rev-vdW-DF2 run on ordered MoSe0.5Te1.5 [Imm2, No. 44], -1% biaxial strain in the (010) plane finished: cell length a = 3.450 Å, lattice parameter b = 28.13 Å, lattice constant c = 5.965 Å, calculated density = 7.501 g/cm3, mean nearest-neighbour distance = 2.667 Å, minimum distance from Te to its nearest neighbors = 2.719 Å
PBEsol run on TiVO4 [I-4m2, No. 119], at 8 GPa finished: cell length a = 3.733 Å, lattice constant c = 8.958 Å, calculated density = 4.332 g/cm3, mean nearest-neighbour distance = 1.890 Å, minimum distance from O to its nearest neighbors = 1.884 Å, maximum first-shell O–neighbour separation r_max = 1.983 Å
PBEsol run on stannite Cu2CdSiTe4 [I-42m, No. 121], at 2 GPa finished: cell length a = 6.020 Å, lattice constant c = 11.63 Å, calculated density = 6.127 g/cm3, mean nearest-neighbour distance = 2.548 Å, minimum distance from Cd to its nearest neighbors = 2.775 Å, maximum first-shell Cd–neighbour separation r_max = 2.775 Å [experiment: Cu2CdSiTe4 (stannite, I-42m) at ambient pressure: a = 6.11, c = 11.811 Å (300 K); Cu2CdSiTe4 (tetragonal, I-42m) at ambient pressure: density 5.8811 g/cm³ (calculated from X-ray cell)]
PBE run on PtTe2, sheet finished: cell length a = 4.033 Å, mean nearest-neighbour distance = 2.716 Å, distance between the outermost atomic planes = 2.796 Å, minimum distance from Te to its nearest neighbors = 2.716 Å, maximum first-shell Te–neighbour separation r_max = 2.716 Å
LDA run on GeSi2O6 [C222] finished: cell length a = 5.111 Å, lattice parameter b = 8.985 Å, lattice constant c = 5.646 Å, calculated density = 2.880 g/cm3, mean nearest-neighbour distance = 1.621 Å, minimum distance from O to its nearest neighbors = 1.606 Å
rVV10 run on GeBi3SbTe7 [P3m1] finished: cell length a = 4.438 Å, lattice constant c = 24.16 Å, calculated density = 6.908 g/cm3, mean nearest-neighbour distance = 3.106 Å
PBEsol run on manganese titanate-II, -0.75% biaxial strain in the (0001) plane finished: cell length a = 5.078 Å, lattice constant c = 13.94 Å, calculated density = 4.825 g/cm3, mean nearest-neighbour distance = 1.915 Å, minimum distance from Mn to its nearest neighbors = 2.045 Å, maximum first-shell Mn–neighbour separation r_max = 2.186 Å [experiment: unstrained MnTiO3 (II, R3c): a = 5.205, c = 13.699 Å (298 K); unstrained MnTiO3 (LiNbO3 structure (MnTiO3-II), R3c): density 4.68 g/cm³]
PBEsol run on manganese sulfide [R-3m, No. 166], +1.6% biaxial strain in the (0001) plane finished: cell length a = 3.630 Å, lattice constant c = 8.530 Å, calculated density = 4.454 g/cm3, mean nearest-neighbour distance = 2.532 Å, minimum distance from Mn to its nearest neighbors = 2.532 Å, maximum first-shell Mn–neighbour separation r_max = 2.532 Å [experiment: unstrained MnS (Fm-3m): density 4 g/cm³ (green form)]